ordered In0.5Ga1.5BP3 [#156], neutral point defect H_i, 36-atom cell, from the pure elements
functional: GGA-PBEsol
defect formation energy: -0.04 eV

TaTiB2 [#166], (10-10) face, 3.7 Å film
functional: AM05
work function: 2.96 eV

W3Re [#71], (010) face, 8.9 Å film
functional: r²SCAN
mean distance to the nearest neighbour: 2.667 Å
distance between the film's outermost nuclei: 6.632 Å
shortest distance between two atoms: 2.610 Å

ordered Sc0.5In0.5N [#156]
functional: MACE-MPA-0 (machine-learned potential)
bulk modulus: 110 GPa

ordered GaP0.2As0.8 [#160], (11-20) face, 4.0 Å film
functional: r²SCAN
ionization energy: 5.55 eV

InAlO3 [R3c]
functional: r²SCAN
hole mass (harmonic mean over directions): 2.757 m_e
shear modulus (Hill average): 108.3 GPa
Young's modulus (Hill average): 273.3 GPa
elastic constant C11: 399.6 GPa
elastic constant C12: 163.8 GPa
elastic constant C13: 93.63 GPa

ordered Sn0.25Ge0.25Si0.5CrSe3, two-dimensional crystal
functional: GGA-PBE
mean distance to the nearest neighbour: 2.423 Å
height between the outermost atoms: 3.342 Å
lattice constant a: 6.367 Å
lattice constant b: 11.05 Å
mean distance from Ge to its 4 nearest neighbours: 2.394 Å
mean distance from Sn to its 4 nearest neighbours: 2.568 Å

HfZr2N3 [#164], (10-10) face, 8.3 Å film
functional: GGA-PBEsol
mean distance to the nearest neighbour: 2.140 Å
distance between the film's outermost nuclei: 7.037 Å
shortest distance between two atoms: 2.019 Å